- MgMn3Fe8O16 [No. 115], transition: Curie: r²SCAN+U fit to orders, Monte Carlo Curie temperature by the fit to orders 474 K [experiment: Mn0.75Mg0.25Fe2O4 (alloy, Fd-3m): Curie temperature 623 K (polycrystal)]
- AgSnSe2 [No. 166]: r2SCAN density 6.92 g/cm³, cohesive energy 3.13 eV/atom, states at Fermi level 0.24 per eV per atom [experiment: AgSnSe2 (cubic, Fm-3m): density 6.98 g/cm³ (X-ray density)]